Zr2VRu3Si3 (Amm2), +1.5% uniaxial strain along [001]
functional: DFT (PBEsol)
lattice constant a: 3.601 Å
lattice constant b: 11.09 Å
lattice constant c: 6.720 Å
density: 7.682 g/cm³
mean distance to the nearest neighbour: 2.513 Å
shortest distance from Si to its first shell of neighbours: 2.372 Å

orthorhombic VRbCsF5 (Cmcm)
functional: PBE+U
lattice constant a: 6.382 Å
lattice constant b: 15.04 Å
lattice constant c: 6.788 Å